Si5C3 [I-42m], +3% uniaxial strain along [001], other dimensions held; SevenNet-l3i5 (machine-learned potential); ΔE vs. the undeformed cell 7.714 meV per atom; axial stress under uniaxial loading (tensile positive) 6.450 GPa
iron(II) oxide (FeO) [Cmcm]; DFT (PBEsol); crystal density 5.540 g cm⁻³; mean nearest-neighbour distance 1.965 angstrom; a-axis length 3.444 angstrom; b-axis length 5.966 angstrom; unit-cell parameter c 4.193 angstrom; mean bond length between the Fe site and its 4 nearest neighbours 2.026 angstrom; vs lab value: FeO (cubic, Fm-3m): density 5700 kg/m³ (298 K)
BaSrAg2P2 (barium strontium silver phosphide) [P-3m1], ε_biax = -2.4% in the (0001) plane; r2SCAN meta-GGA; computed band-gap energy 0.00 eV
Ca2PbBr6 [C2/m], -1.2% biaxial strain in the (001) plane; RS-DDH+SOC; computed minimum direct energy gap 4.659 eV
Sr3Sc2O6 (strontium scandium oxide) [I4/mmm], at the lattice parameters of Sr3Al2O6; DD-r²SCANH; computed band-gap energy 5.07 eV
barium orthothiophosphate (Ba3P2S8) [R-3m]; WC; computed minimum direct energy gap 1.611 eV
Ti6NiAs2 [P-62m]; DFT (PBEsol); ρ(300 K) 55.5 micro-ohm cm
Cd2Zn2SeS3 [P1]; PET-OMAD-S+D3(BJ) (machine-learned potential); shear modulus (VRH average) 24.19 GPa; isotropic Young's modulus in the Voigt–Reuss–Hill (VRH) scheme 64.67 GPa; Poisson's ratio (Voigt–Reuss–Hill average) 0.337; isotropic aggregate V_P 4.334 km/s; polycrystalline transverse sound velocity 2.151 km/s; Debye temperature (elastic) 260.2 K
La4AsTe3 [Cmmm]; r2SCAN meta-GGA; V/N 33.1 A^3/atom
CaSb2S3O [Cm]; r2SCAN meta-GGA; lowest zone-center optical phonon frequency (negative if imaginary) -93.47 cm^-1; direction-averaged optical dielectric constant 6.065; n_avg (long-wavelength limit, mean over directions) 2.463
BaGa2Te4 (barium gallium telluride) [Cccm]; HSE06 hybrid DFT; V/N 36.0 A^3/atom
L21 GaFe2Ta; DFT (PBEsol) (remark: without LO-TO splitting); highest Γ-point phonon frequency 294 cm^-1